Formula	Symmetry	System	Method	Remark	Result
rocksalt ScN	-	(001) surface plane, slab thickness = 13.6 Å	CHGNet 0.3.0 (machine-learned potential)	-	surface energy 0.7 J/m²
Al2Ga2PN3	Fmm2, #42	(110) surface plane, slab thickness = 4.8 Å	PBE	-	ionization energy 4.7 eV
B2 NiGa	Pm-3m	Mn substituting for Ni, 1 in 16	r²SCAN	doubtful	net spin moment of the cell 2.295 μB
GeSiO4	P21/c	(010) surface, 6.5 Å film	PBE	-	theoretical smallest direct gap 3.009 eV
D022 Al3V	I4/mmm, #139	(100) surface plane, slab thickness = 3.7 Å	PBEsol	-	surface energy 2.1 J/m²
D019 SnMg3	-	-	PBEsol	-	density of states within about 0.4 eV of the Fermi level 0.425 states/eV per atom
WMo	Cmmm	(100) surface, 7.9 Å film	rev-vdW-DF2	-	density of states within about 0.2 eV of the Fermi level 1.313 states/eV per atom
SnSi9	Cm	neutral Si vacancy (site 8 of 9), 30-atom cell	HSE06	doubtful: the moment doesn't fit the electron count, so bands are partly filled on this k-mesh	theoretical gap between filled and empty levels 0.000 eV; net spin moment of the cell 0.752 μB; largest spin moment on one atom 0.193 μB